| Crystal | Symmetry | Case | Functional | Remark | Result |
|---|---|---|---|---|---|
| orthorhombic Sb2Se3 | - | Zn-on-Sb substitution, Wyckoff position 4c, coordinated by 6 Se at an average distance of 2.95 Å | DD-RSH-CAM | this method missed its lab check | most positive thermodynamically stable charge state 1 e; lowest stable charge state q -1 e |
| 4H-SiC | P63mc | Al on Si's site, on the 2b site with 4 C neighbours at a mean 1.89 Å | r2SCAN with HSE06 band edges | a further charge may be stable; this method missed its lab check | most positive thermodynamically stable charge state 0.00 e; lowest stable charge state q -1 e |
| α-CaF2 | - | Mg in an interstitial position | r2SCAN with HSE06 band edges | a lower state may be missing; the carriers may be the host's own; a further charge may be stable | most positive thermodynamically stable charge state 2 e |
| ZrO2 | P42/nmc | F on O's site | r2SCAN with HSE06 band edges | a further charge may be stable; this method missed its lab check | most positive thermodynamically stable charge state 1 e; lowest stable charge state q -1 e |
| Al7InN8 | Cm | Gd-on-In substitution, chemically ordered alloy | DD-RSH-CAM | a charge may not be stable | most positive thermodynamically stable charge state 2 e |
| GaInZnO4 | R3m | Sc-on-In substitution | DD-RSH-CAM | the carriers may be the host's own; a charge may not be stable; a further charge may be stable | most positive thermodynamically stable charge state 2 e |
| ferroelectric NbLiO3 | R3c | In-on-Nb substitution | DD-RSH-CAM | the carriers may be the host's own; a charge may not be stable; a further charge may be stable | most positive thermodynamically stable charge state 4 e |
| h-BN | - | Co-on-B substitution | DD-RSH-CAM | this method missed its lab check | most positive thermodynamically stable charge state 1 e |
| monoclinic HfO2 | P21/c | Au on Hf's site | HSE | - | most positive thermodynamically stable charge state 1 e; lowest stable charge state q -3 e |
| YAG (Al5Y3O12) | - | N-on-O substitution | r2SCAN with HSE06 band edges | a further charge may be stable; a charge may not be stable; the carriers may be the host's own; this method missed its lab check | most positive thermodynamically stable charge state 5 e |
| ZrHfO4 | P-1 | Ga-on-Zr substitution, chemically ordered alloy | HSE | a further charge may be stable; not checked against measurements | most positive thermodynamically stable charge state 1 e |
| cubic BP | - | Ru-on-B substitution | DD-RSH-CAM | - | most positive thermodynamically stable charge state 1 e; lowest stable charge state q -1 e |
| zinc-blende AlAs | - | Si in an interstitial position | HSE | a lower state may be missing; a charge may not be stable; the guest may have taken a host atom's site; a further charge may be stable; this method missed its lab check | most positive thermodynamically stable charge state 4 e; lowest stable charge state q -2 e |
| molybdenite (MoS2) | P63/mmc | Zn-on-Mo substitution | HSE | a further charge may be stable | most positive thermodynamically stable charge state 0.00 e |
| α-SnO | P4/nmm | K-on-Sn substitution | r2SCAN+rVV10 with HSE06 band edges | this method missed its lab check | most positive thermodynamically stable charge state 0.00 e; lowest stable charge state q -1 e |
| GaAl7N8 | Cm | Ni on Ga's site, an ordered alloy | HSE | this method missed its lab check | most positive thermodynamically stable charge state 1 e; lowest stable charge state q -2 e |
| N on S's site in free-standing monolayer MoSSe (Janus 2H) | - | - | dielectric-dependent range-separated hybrid r2SCAN | - | maximum stable defect charge q_max 1 e; minimum stable defect charge q_min -1 e |
| Na substituting for W in free-standing monolayer 2H-WS2 | - | - | dielectric-dependent range-separated hybrid r2SCAN | - | maximum stable defect charge q_max 1 e; minimum stable defect charge q_min -2 e |
| cristobalite-like GeSe2 | I-42d | Cl-on-Se substitution | DD-RSH-CAM | this method missed its lab check | most positive thermodynamically stable charge state 1 e; lowest stable charge state q -1 e |
| cubic AlSb | - | Mo-on-Al substitution | r2SCAN+rVV10 with HSE06 band edges | a further charge may be stable | most positive thermodynamically stable charge state 1 e; lowest stable charge state q -2 e |
| diamond (C) | - | K in an interstitial position | r2SCAN with HSE06 band edges | the carriers may be the host's own; a lower state may be missing; a further charge may be stable | most positive thermodynamically stable charge state 1 e; lowest stable charge state q 0.00 e |
| 2H-WSe2 | P63/mmc | interstitial Li | DD-RSH-CAM | a lower state may be missing; this method missed its lab check | most positive thermodynamically stable charge state 1 e; lowest stable charge state q 0.00 e |
| HfSiO4 | I41/amd | interstitial H | r2SCAN with HSE06 band edges | a lower state may be missing | most positive thermodynamically stable charge state 1 e; lowest stable charge state q -1 e |
| trigonal Te | P3121 | Si on Te's site | DD-RSH-CAM | a further charge may be stable; this method missed its lab check | most positive thermodynamically stable charge state 0.00 e; lowest stable charge state q -2 e |